MgCd<sub>2</sub>ZnTe<sub>4</sub> [I-4, No. 82] by Meep, on r²SCAN with the gap of HSE06 => efficiency of one zone of a flat lens at a wavelength of 633 nm 78.9 %
TiMo(PO<sub>4</sub>)<sub>3</sub> [Cc, No. 9] by Meep, on r²SCAN with the gap of HSE06 => efficiency of one zone of a flat lens at a wavelength of 633 nm 32.6 %
Ba<sub>2</sub>HfTiO<sub>6</sub> [P4mm, No. 99] by Meep, on r²SCAN with the gap of HSE06 => efficiency of one zone of a flat lens at a wavelength of 633 nm 33.6 %
Sc<sub>2</sub>GeTe<sub>4</sub> [R-3m, No. 166] by Meep, on r²SCAN+rVV10 with the gap of HSE06 => efficiency of one zone of a flat lens at a wavelength of 633 nm 10.7 %
β-TaON [P21/c] by Meep, on r²SCAN+rVV10 with the gap of HSE06 => efficiency of one zone of a flat lens at a wavelength of 633 nm 75.9 %